According to r2SCAN, substitutional O on the S site at a perfect screw dislocation in cubic zinc sulfide (ZnS) (F-43m) (Burgers vector 1/2⟨110⟩, line along ⟨110⟩, core structure: shuffle set, in the middle of a six-membered ring, one defect per 15.2 Å of line) has a distance from O to its nearest atom (at the core, charge 0) of 1.84 Å, a Löwdin charge of O (at the core, charge 0) of -1.27 e, a distance of its best site from the core's centre (charge 0) of 1.9 Å and an excess Voronoi volume of its best site in the clean core (charge 0) of 0.5 %.
According to r2SCAN, interstitial O at the Lomer edge dislocation in Ge (Fd-3m) (Burgers vector 1/2⟨110⟩, line along ⟨110⟩, glide plane (001), core structure: 5/7 ring, one defect per 16.1 Å of line) (remark: the crystal between the cell's cores is strongly sheared) has a distance from O to its nearest atom (at the core, charge 0) of 1.79 Å, a Löwdin charge of O (at the core, charge 0) of -0.73 e, a distance of its best site from the core's centre (charge 0) of 2.0 Å and an excess Voronoi volume of its best site in the clean core (charge 0) of 11.1 %.
According to r2SCAN, O_i at the As core of the full 60° dislocation in cubic gallium arsenide (GaAs) (F-43m) (Burgers vector 1/2⟨110⟩, line along ⟨110⟩, glide plane (111), core structure: glide set, with a 5/7 ring and a single period, one defect per 16.0 Å of line) has a distance from O to its nearest atom (in the bulk, charge 0) of 1.75 Å, a Löwdin charge of O (in the bulk, charge 0) of -0.73 e and a relaxation volume (in the bulk, charge 0) of 13.2 Å³.
At the r2SCAN level, O_Sb at the Ga core of the 90° Shockley partial dislocation in cubic gallium antimonide (GaSb) (F-43m) (Burgers vector 1/6⟨112⟩, line along ⟨110⟩, glide plane (111), core structure: glide set, with the double-period reconstruction, one defect per 17.3 Å of line) shows a distance from O to its nearest atom (at the core, charge +1) of 1.95 Å, a Löwdin charge of O (at the core, charge +1) of -0.68 e, a distance of its best site from the core's centre (charge +1) of 2.8 Å and an excess Voronoi volume of its best site in the clean core (charge +1) of -0.4 %.